[PBE0] Ti2Fe3Sb2 in R3m, As substituting for Sb (13-fold site), 1 in 8: calculated widest band gap in the vicinity of the Fermi level = 2.419 eV, calculated E_gap (HOMO-LUMO) = 2.419 eV
[r2SCAN meta-GGA] Hf3S3Se2Te, neutral point defect V(Hf) (next to 5 S and 1 Se) in a sheet, calculated in a cell of 27 atoms: calculated widest band gap in the vicinity of the Fermi level = 1.244 eV, calculated E_gap (HOMO-LUMO) = 1.244 eV
[r2SCAN meta-GGA] YbCd2Sb2 in P-3m1 (remark: 4f levels left out): calculated widest band gap in the vicinity of the Fermi level = 0.500 eV, calculated E_gap (HOMO-LUMO) = 0.500 eV
[HSE06 hybrid DFT] SnGe2Se2Te in P3m1, point defect Sb(Ge) (site 2 of 4), 1 out of 12: calculated widest band gap in the vicinity of the Fermi level = 0.305 eV, calculated E_gap (HOMO-LUMO) = 0.000 eV
[r2SCANh] AcScO3 in Imma, neutral point defect Ac(Sc), calculated in a cell of 30 atoms: calculated widest band gap in the vicinity of the Fermi level = 5.090 eV, calculated E_gap (HOMO-LUMO) = 5.090 eV
[HISS] Pt3Se4Te2, Bi substituting for Pt (next to 3 Se and 3 Te) in a sheet, 1 in 9: calculated widest band gap in the vicinity of the Fermi level = 0.837 eV, total spin magnetic moment of the cell = 1 μB, maximum site-projected spin moment = 0.133 μB
[HSE06 hybrid DFT] RbLiAg2Br4 in I222, point defect Cd(Ag), 1 out of 8: calculated widest band gap in the vicinity of the Fermi level = 1.472 eV, calculated E_gap (HOMO-LUMO) = 0.628 eV, total spin magnetic moment of the cell = 1 μB, maximum site-projected spin moment = 0.317 μB
[HSE06 hybrid DFT] tetragonal perovskite KNbO3: calculated widest band gap in the vicinity of the Fermi level = 2.907 eV, calculated E_gap (HOMO-LUMO) = 2.907 eV
[r2SCAN+D3(BJ)] Hf2Sn3S10 in P-3m1, neutral S vacancy (site 5 of 5), 45-atom cell: calculated widest band gap in the vicinity of the Fermi level = 0.886 eV, calculated E_gap (HOMO-LUMO) = 0.886 eV
[DFT (PBEsol)] Cu2InAlO4 in Pmma, neutral O vacancy (next to 2 Al, 1 Cu and 1 In), 32-atom cell: calculated widest band gap in the vicinity of the Fermi level = 1.222 eV, calculated E_gap (HOMO-LUMO) = 1.222 eV
[r2SCAN-L] SbVO4 in I41md, neutral vanadium-on-antimony antisite defect, calculated in a cell of 24 atoms: calculated widest band gap in the vicinity of the Fermi level = 0.306 eV, calculated E_gap (HOMO-LUMO) = 0.000 eV
[r2SCAN meta-GGA] orthorhombic SrSnO3 in Pnma, point defect Na(Sr), 1 out of 8: calculated widest band gap in the vicinity of the Fermi level = 2.641 eV, calculated E_gap (HOMO-LUMO) = 0.000 eV [observed: undoped SrSnO3 (orthorhombic perovskite, Pnma): band gap = 4.27 eV (indirect)]
[r2SCAN meta-GGA] Cd5SSeTe3 in Cm, neutral point defect V(Cd) (next to 1 Se and 3 Te), calculated in a cell of 30 atoms: calculated widest band gap in the vicinity of the Fermi level = 0.544 eV, calculated E_gap (HOMO-LUMO) = 0.000 eV
[HISS] GaSF, point defect Ge(Ga) in a sheet, 1 out of 12: calculated widest band gap in the vicinity of the Fermi level = 2.371 eV, calculated E_gap (HOMO-LUMO) = 1.809 eV, total spin magnetic moment of the cell = 1 μB, maximum site-projected spin moment = 0.183 μB
[DFT-LDA] La2STe2 in Cmc21, Bi substituting for Te (10-fold site), 1 in 12 (remark: doubtful): calculated widest band gap in the vicinity of the Fermi level = 0.514 eV
[HISS] Li8N2Te in I41md: calculated widest band gap in the vicinity of the Fermi level = 3.937 eV, calculated E_gap (HOMO-LUMO) = 3.937 eV
[rev-vdW-DF2] clausthalite (PbSe): calculated widest band gap in the vicinity of the Fermi level = 0.357 eV, calculated E_gap (HOMO-LUMO) = 0.357 eV [observed: band gap = 0.28 eV (300 K)]
[HSE06 hybrid DFT] Ba3W2O9 in R-3m, Ca substituting for Ba (site 1 of 2), 1 in 12: calculated widest band gap in the vicinity of the Fermi level = 4.199 eV, calculated E_gap (HOMO-LUMO) = 4.199 eV
[HSE06 hybrid DFT] half-Heusler ZrNiGe in F-43m, P substituting for Ge, 1 in 8: calculated widest band gap in the vicinity of the Fermi level = 0.769 eV, calculated E_gap (HOMO-LUMO) = 0.000 eV
[rSCAN] Al8P5Sb3 in Amm2, neutral P vacancy (site 1 of 4), 32-atom cell: calculated widest band gap in the vicinity of the Fermi level = 0.353 eV, calculated E_gap (HOMO-LUMO) = 0.353 eV
[MS2] GeSi3 in P31m, point defect P(Ge) (site 2 of 2), dopant: P, 11.1%: calculated widest band gap in the vicinity of the Fermi level = 0.768 eV, calculated E_gap (HOMO-LUMO) = 0.000 eV
[LC-ωPBE] KNaZn3O4 in Cm, neutral O vacancy (next to 3 Zn), 27-atom cell: calculated widest band gap in the vicinity of the Fermi level = 7.818 eV, calculated E_gap (HOMO-LUMO) = 7.818 eV
[HSE06 hybrid DFT] RbTaP2O8 in C2/m, point defect N(O) (site 2 of 3), 1 out of 24: calculated widest band gap in the vicinity of the Fermi level = 2.676 eV, calculated E_gap (HOMO-LUMO) = 2.676 eV, total spin magnetic moment of the cell = 1 μB, maximum site-projected spin moment = 0.547 μB
[B1WC] InSiTe3 in P-31m, point defect Pt(Te), 1 out of 18: calculated widest band gap in the vicinity of the Fermi level = 1.116 eV, calculated E_gap (HOMO-LUMO) = 1.116 eV